{"formula": "surface reaction cyclo[C(CH₂CH₃)(O)CCCHCH](ads) → cyclo[C(CH₂CH₃)(O)CCCCH](ads) + H(ads) on Ru(101̄5)", "xc": "harmonic transition-state theory on RPBE//rev-vdW-DF2", "log10 of the forward rate constant in s⁻¹ at 200 °C": 6.1, "log10 of the forward rate constant in s⁻¹ at 300 °C": 7.3, "log10 of the forward rate constant in s⁻¹ at 400 °C": 8.2, "lg(k_rev/s⁻¹) at 300 °C, site-normalised, unit coverages": 6.7}
{"formula": "elementary step MoO₂Br₂* → MoO₂Br* + Br* on H-covered Mo(110) with 5.3 preadsorbed H atoms per nm²", "case": "slab cell with a surface area of 1.12 nm²", "xc": "harmonic transition-state theory on rev-vdW-DF2", "remark": "this method missed its lab check on clean surfaces' barriers; it may split as it lands; may be too fast, as any rise to the separated fragments isn't counted", "log10 of the forward rate constant in s⁻¹ at 200 °C": 7.8, "log10 of the forward rate constant in s⁻¹ at 300 °C": 8.6, "log10 of the forward rate constant in s⁻¹ at 400 °C": 9.2}